Simulation summary

| Formula | Case | Functional | Remark | Result |
|---|---|---|---|---|
| free-standing (112) slab of tetragonal (P42/nmc) Hf0.5Zr0.5O2 with 8 cation layers | indexed with a = 3.6 Å, b = 3.6 Å, c = 5.2 Å, alternating Hf/Zr layers, coverage of 1 HF per 37 Å² surface cell on each side | one-shot HSE06 on r²SCAN+rVV10 orbitals and geometries | this method missed its lab check; it may have no barrier to the lower form; sensitive to the arrangement of H; only metastable; the k-mesh can miss a band edge | bulk-based ionization potential (IP) of the surface with higher E_vac 9.44 eV; IP (bulk VBM, lower-vacuum-level side) 9.33 eV |
| a free-standing (100) film of 4 cation layers cut from polar orthorhombic (Pca21) HfO2 | polar axis c, in-plane lattice relaxed, with areas as cut, bare | HSE06 on r²SCAN+rVV10 geometries | not checked against measurements; the film left that phase as it relaxed, and what it became depends on the search; the k-mesh can miss a band edge | VBM depth below the mean vacuum level of the two faces 9.34 eV; mean electron affinity of the two faces 3.38 eV; calculated E_gap (counting any surface states) 6.0 eV |